compound & space group & case & method & remark & pair binding energy (negative = bound) [eV] \\
\hline
Ru$_{4}$SeCl$_{9}$Br$_{2}$ & Cm & closely spaced impurity pair & rVV10 & doubtful: the reference from which the result counts may be unsound & 0.029 \\